Compound & Space group & Case & Method & Remark & Result \\
\hline
Pt$_{6}$GaGe & I-42m & neutral Ga-on-Ge antisite defect, 32-atom cell, chemical potentials of the pure elements & DFT (r2SCAN) & - & ΔE$_{f}$ -0.6 eV \\
Cs$_{2}$Te$_{3}$ & Cmc2$_{1}$ & - & rev-vdW-DF2 & - & calculated widest DOS gap near the Fermi level E$_{F}$ 0.455 eV; calculated occupied-unoccupied gap 0.455 eV \\
NiCuAl$_{2}$ & Cm & - & DFT (LDA) & - & mean density of states in a window of roughly ±0.4 eV centred on E$_{F}$ 0.533 states/eV per atom \\
VGaO$_{3}$ & P6$_{3}$/mmc & (10-10) surface, 8.2 Å slab & DFT (r2SCAN) & - & nearest-neighbor distance averaged over all atoms 1.902 angstrom; film thickness (nucleus to nucleus) 7.433 angstrom; shortest nearest-neighbor distance 1.786 angstrom \\
ordered Li$_{2}$ZnSi$_{0.5}$Ge$_{0.5}$S$_{4}$ & C2 & - & SevenNet-l3i5 (machine-learned potential) & - & atomic volume 20 Å^3/atom \\
NiSn$_{3}$ & P6$_{3}$/m & (10-10) surface, 12.2 Å slab & HSE03 & - & work function φ 4.3 eV \\
TaCo$_{2}$Cu & Fm-3m & - & DFT (PBEsol) & - & a-axis length 5.772 angstrom \\
RbVSe2 & Fddd & neutral Rb vacancy, 32-atom cell, from the pure elements & DFT (r2SCAN) & doubtful & ΔE$_{f}$ 2.2 eV \\